Simulation summary

TaCr2Mn in F-43m, -1.2% biaxial strain in the (111) plane | HSE06 | volume 12.5 Å³/atom
Ba4As in Pm-3m, #221 | PBEsol | volume 53.3 Å³/atom
CdY2Ag in Fm-3m, #225 | PET-OMAD-S (machine-learned potential) | volume 24.0 Å³/atom
Ca2CdTe3 in P-3m1, #164 | PET-MAD-S 1.6 (machine-learned potential) | volume 31.0 Å³/atom
Mg2HfZn6 in P6/mmm, #191 | PBEsol | volume 16.2 Å³/atom
ZrReSeTe3 in P3m1, #156 | r²SCAN+rVV10 | volume 26.9 Å³/atom
TaSi2C3 in P3m1, #156, -1% [0001] uniaxial strain | AM05 | volume 11.6 Å³/atom
NbAu4 in I4/m, #87, -0.8% [001] uniaxial strain | r2SCAN | volume 17.4 Å³/atom
CdAg2TiS4 in I-4, #82 | MACE-MPA-0 (machine-learned potential) | volume 24.3 Å³/atom
TaTiSi in I4/mmm, #139 | HSE03 | volume 15.5 Å³/atom
Ga3AlAs2Bi2 in Cmm2, #35 | PET-OMAD-S (machine-learned potential) | volume 27.0 Å³/atom
Pt6CdAg3 in Pm, #6 | r2SCAN | volume 16.0 Å³/atom